We ran transition-state theory on optB88-vdW//r2SCAN+rVV10 on the reaction [C8H17S]* + MoO2Cl2 → Cl* + [C8H17S]MoO2Cl* at a full inhibitor layer of 1-octanethiol (bound by OctSH → C8H17S* + ½ H2; 5.6 per nm²), less one molecule per cell, on clean (100)-oriented TiN surface (1.78 nm² periodic slab, gas held at 10 Pa) (remark: not checked against measurements; from a constrained structure, not a true saddle; the reference layer relaxed to a lower form; the top may be a constrained point on the way into the layer; the top of the way in, as none of the reaction's own was located; with estimated vibrations) and found that its Arrhenius activation energy E_a with the adsorbed state as initial state, T = 400 °C is 0.56 eV, its log10 of the forward rate constant from the adsorbed state (s⁻¹) at 400 °C is 8.0 and its log10 γ (γ = reaction probability per collision) at 400 °C is -5.3.
We ran transition-state theory on rev-vdW-DF2//r2SCAN+rVV10 on the reaction [C3H7O]* + HfCl4 → Cl* + [C3H7O]HfCl3 at a full inhibitor layer of isopropanol (bound by iPrOH + OH* → C3H7O* + H2O; 5.0 per nm²) on amorphous HfO₂ with 6.7×10¹⁴ OH/cm² (1.19 nm² periodic slab, gas held at 10 Pa) (remark: not checked against measurements; from a constrained structure, not a true saddle; one patch of a glass that a learned potential made; other bonds change too; the top may be a constrained point on the way into the layer; with estimated vibrations) and found that its Arrhenius activation energy E_a with the adsorbed state as initial state, T = 250 °C is 1.07 eV, its log10 of the forward rate constant from the adsorbed state (s⁻¹) at 250 °C is 1.2, its log k_b (base 10, backward reaction, s⁻¹) at 250 °C is 0.7 and its log10 γ (γ = reaction probability per collision) at 250 °C is -12.4.
We ran transition-state theory on r2SCAN+rVV10 on the reaction CCTBA → Co2(CO)5(C6H10)* + CO (CCTBA = dicobalt hexacarbonyl tert-butylacetylene) on methylated a-SiO₂ (SiOCH model) with 2.8 Si-CH₃ and 1.4 OH per nm² (1.45 nm² periodic slab, gas held at 10 Pa) (remark: this method missed its lab check on sticking probabilities; from a constrained structure, not a true saddle; one patch of a glass that a learned potential made; the slab may have a lower form; with estimated vibrations) and found that its Arrhenius activation energy E_a with the adsorbed state as initial state, T = 250 °C is 1.64 eV, its log10 of the frequency factor for reaction of the adsorbed molecule in s⁻¹ at 250 °C is 11.4, its log10 of the forward rate constant from the adsorbed state (s⁻¹) at 250 °C is -4.4 and its log10 γ (γ = reaction probability per collision) at 250 °C is -16.8.
We ran transition-state theory on r2SCAN+rVV10 on the reaction C4H3S* + H2 → thiophene + H* at a full inhibitor layer of thiophene (bound by thiophene → C4H3S* + ½ H2; 4.7 per nm²) on bare (111) face of copper (1.48 nm² periodic slab, gas held at 10 Pa) (remark: this method missed its lab check on layers' densities and losses) and found that its Arrhenius activation energy E_a with the adsorbed state as initial state, T = 250 °C is 0.94 eV, its log10 of the frequency factor for reaction of the adsorbed molecule in s⁻¹ at 250 °C is 9.8, its log10 of the forward rate constant from the adsorbed state (s⁻¹) at 250 °C is 0.8, its log k_b (base 10, backward reaction, s⁻¹) at 250 °C is -2.6, its Arrhenius activation energy for product desorption into the gas phase at 250 °C is 0.61 eV and its log10 of the prefactor of desorption of the gaseous product in s⁻¹ at 250 °C is 15.7.
We ran transition-state theory on rev-vdW-DF2//r2SCAN+rVV10 on the reaction [C6H5N]H* + MoOCl4 → [C6H5N]MoCl4(OH)* at a full inhibitor layer of aniline (bound by aniline → C6H6N* + ½ H2; 2.7 per nm²) on bare (110) face of tungsten (1.48 nm² periodic slab, gas held at 10 Pa) (remark: not checked against measurements; with estimated vibrations) and found that its Arrhenius activation energy E_a with the adsorbed state as initial state, T = 400 °C is 0.98 eV, its log10 of the forward rate constant from the adsorbed state (s⁻¹) at 400 °C is 5.9, its log k_b (base 10, backward reaction, s⁻¹) at 400 °C is 11.1 and its log10 of the gross forward rate per site in s⁻¹ at 400 °C, not corrected for the reverse reaction is 4.1.
We ran transition-state theory on optB88-vdW//r2SCAN+rVV10 on the reaction C2H5S* + H2 → C2H6S + H* at a full inhibitor layer of diethyl sulfide (bound by Et2S → C2H5S* + C2H5*; 2.5 per nm²) on bare (0001) face of ruthenium (1.57 nm² periodic slab, gas held at 10 Pa) (remark: r2SCAN+rVV10 missed its lab check on layers' densities and losses; a bond of the adsorbed molecule is much longer than in the gas; the reference surface relaxed to a lower form) and found that its Arrhenius activation energy E_a with the adsorbed state as initial state, T = 250 °C is 1.15 eV and its log10 of the forward rate constant from the adsorbed state (s⁻¹) at 250 °C is 1.3.